First-principles data

[r²SCAN+rVV10] a free-standing (10-10) film of 6 cation layers cut from wurtzite (P63mc) AlN, 3×2 cell, bare, doped with 1 La for Al per 92 Å² cell, dopants in the second cation layer (remark: not checked against measurements; the k-mesh can miss a band edge): IP (surface near the dopants) = 5.17 eV, E_vac − E_VBM at the far surface = 5.85 eV, E_vac − E_CBM at the surface near the dopants = 2.58 eV, depth of the conduction band minimum below the vacuum level of the far face = 3.26 eV, calculated VBM–CBM gap (counting any surface states) = 2.6 eV